Calculations on an O vacancy occupied by two H in amorphous Ga-Zn oxide with Ga:Zn = 2:1 (mean over sites, Fermi level at the conduction band minimum, against ½O2 and ½H2) with HISS (remark: a learned potential made the glass; not checked against measurements) yield a formation energy of the defect in the +2 charge state of 5.27 eV and a formation energy of the defect in the 0 charge state of 4.40 eV.